{"compound": "monoclinic HfO2", "system": "Cu atom occupying a Hf lattice site (CuHf), spin state with total moment 1 μB for defect charge 0 and 2 μB for defect charge -1, metastable form of the defect at charge 0", "method": "HSE06", "remark": "the same atoms are lower as another defect; may be a broken-symmetry spin state; the spin is unsure; the host also self-traps holes; such energies were too low in their lab check", "vertical photoionization energy (hole release from charge 0) [eV]": 1.82}
{"compound": "monoclinic Ga2O3", "system": "N atom occupying an O lattice site (NO), O site, CN = 3 (Ga), d_avg = 1.87 Å, M = 1 μB (q = 0), 0 μB (q = -1), metastable at q = -1", "method": "r²SCAN", "remark": "such energies were too low in their lab check", "vertical photoionization energy (electron release from charge -1) [eV]": 1.87}
{"compound": "alpha-quartz SiO2", "space_group": "P3221", "system": "interstitial K, net spin 0 μB at charge +1 and 1 μB at charge 0", "method": "r²SCAN", "remark": "one charge is never the lowest (negative U); such energies were too low in their lab check", "vertical photoionization energy (electron release from charge 0) [eV]": 3.40, "vertical emission energy if radiative (hole capture at charge 0) [eV]": 3.20}
{"compound": "HfZrO4", "space_group": "Pc", "system": "Cu on Hf's site, net spin 3 μB at charge 0 and 2 μB at charge -1", "method": "HSE06", "remark": "the same atoms are lower as another defect; the spin is unsure; the host also self-traps holes; such energies were too low in their lab check", "vertical photoionization energy (hole release from charge 0) [eV]": 2.21}
{"compound": "hexagonal GaN", "system": "Au in an interstitial position (Au_i), spin state with total moment 0 μB for defect charge +1 and 1 μB for defect charge 0, metastable form of the defect at charge +1", "method": "HSE06", "remark": "such energies were too low in their lab check", "vertical photoionization energy (electron release from charge 0) [eV]": 1.14, "vertical emission energy if radiative (hole capture at charge 0) [eV]": 2.07}
{"compound": "4H-SiC", "space_group": "P6_3mc", "system": "Ta atom occupying a Si lattice site (TaSi), k configuration on the Si sublattice, M(q = 0) = 1 μ_B, M(q = -1) = 2 μ_B", "method": "DD-r2SCAN", "remark": "such values missed their lab check", "vertical photoionization energy (electron release from charge -1) [eV]": 0.60, "vertical emission energy if radiative (hole capture at charge -1) [eV]": 2.90}
{"compound": "diamond cubic Si", "space_group": "Fd-3m", "system": "Au on Si's site next to interstitial H, net spin 1 μB at charge -1 and 0 μB at charge -2", "method": "HISS", "remark": "such values missed their lab check", "vertical photoionization energy (electron release from charge -2) [eV]": 0.37, "vertical emission energy if radiative (hole capture at charge -2) [eV]": 1.05, "vertical photoionization energy (hole release from charge -1) [eV]": 1.38}
{"compound": "α-Al2O3", "space_group": "R-3c", "system": "Ir atom occupying an Al lattice site (IrAl), M_tot = 2 μ_B at q = -2, M_tot = 1 μ_B at q = -3", "method": "HSE06", "remark": "one charge is never the lowest (negative U); the spin is unsure; such energies were too low in their lab check", "vertical photoionization energy (electron release from charge -3) [eV]": 3.61, "vertical emission energy if radiative (hole capture at charge -3) [eV]": 4.50}
{"compound": "monoclinic ZrO2", "space_group": "P2_1/c", "system": "Ge atom occupying a Zr lattice site (GeZr), M_tot = 1 μ_B at q = +1, M_tot = 0 μ_B at q = 0", "method": "HISS", "remark": "the host also self-traps holes; such values missed their lab check", "vertical photoionization energy (hole release from charge +1) [eV]": 2.50}
{"compound": "rutile (TiO2)", "system": "Ag atom occupying a Ti lattice site (AgTi), M_tot = 0 μ_B at q = +1, M_tot = 1 μ_B at q = 0", "method": "r²SCAN", "remark": "the same atoms are lower as another defect; depends on the cell's size; the host also self-traps holes; such energies were too low in their lab check", "vertical photoionization energy (hole release from charge +1) [eV]": 0.97}
{"compound": "β-Si3N4", "system": "P atom occupying a N lattice site (PN), N site, CN = 3 (Si), d_avg = 1.74 Å, M = 1 μB (q = -1), 0 μB (q = -2), metastable at q = -2", "method": "HISS", "remark": "one charge is never the lowest (negative U); such values missed their lab check", "vertical photoionization energy (electron release from charge -2) [eV]": 2.77, "vertical emission energy if radiative (hole capture at charge -2) [eV]": 3.86}
{"compound": "InGaZnO4", "space_group": "P2/m", "system": "P atom occupying an O lattice site (PO), cation-ordered model, O sublattice site surrounded by 3 In + 1 Zn at 2.12 Å on average, spin moment 0 μB at charge +7 and 1 μB at charge +6, higher-energy local minimum at charge +6", "method": "HISS", "remark": "it has rearranged away from the named sites; one charge is never the lowest (negative U); an unsure charge correction; such values missed their lab check", "vertical photoionization energy (electron release from charge +6) [eV]": 3.11, "vertical emission energy if radiative (hole capture at charge +6) [eV]": 0.93}